Simulation summary

According to r²SCAN, BaTa4O11 in R32 has an elastic constant (C11) of 233 GPa, an elastic constant (C12) of 224 GPa, an elastic constant (C13) of 106 GPa, an elastic constant (C33) of 365 GPa, an elastic constant (C44) of 106 GPa and an elastic constant (C14) of -5.5 GPa.

At the r²SCAN+rVV10 level, Cs2CeS3 in Cmcm shows an elastic constant (C11) of 29.8 GPa, an elastic constant (C12) of 16.5 GPa, an elastic constant (C13) of 9.5 GPa, an elastic constant (C22) of 41.4 GPa, an elastic constant (C23) of 19.0 GPa and an elastic constant (C33) of 41.3 GPa.

According to r²SCAN, Cr3Co2N in P4_132 has an elastic constant (C11) of 293 GPa, an elastic constant (C12) of 117 GPa and an elastic constant (C44) of 123 GPa.

At the r²SCAN+rVV10 level, C16H20CuN4O6 in P-1 shows an elastic constant (C11) of 21.5 GPa, an elastic constant (C12) of 13.4 GPa, an elastic constant (C13) of 34.2 GPa, an elastic constant (C22) of 38.3 GPa, an elastic constant (C23) of 18.3 GPa and an elastic constant (C33) of 68.5 GPa.

At the r²SCAN level, PtGa2Al6 in Immm shows an elastic constant (C44) of 63.3 GPa, an elastic constant (C55) of 29.5 GPa and an elastic constant (C66) of 68.7 GPa.

At the r²SCAN level, Na4P3 in Cmcm shows an elastic constant (C11) of 63.1 GPa, an elastic constant (C12) of 19.0 GPa, an elastic constant (C13) of 17.9 GPa, an elastic constant (C22) of 49.9 GPa, an elastic constant (C23) of 19.2 GPa and an elastic constant (C33) of 49.9 GPa.

At the r²SCAN level, AgBi2TaO6 in P2_1/c shows an elastic constant (C44) of 65.2 GPa, an elastic constant (C55) of 54.7 GPa, an elastic constant (C66) of 32.9 GPa, an elastic constant (C15) of 4.2 GPa, an elastic constant (C25) of -4.6 GPa and an elastic constant (C35) of 11.8 GPa.

According to r²SCAN+U, NiFeNbO4F2 in Pm has an elastic constant (C44) of 68.2 GPa, an elastic constant (C55) of 122 GPa, an elastic constant (C66) of 74.5 GPa, an elastic constant (C15) of 14.0 GPa, an elastic constant (C25) of -4.7 GPa and an elastic constant (C35) of 14.2 GPa.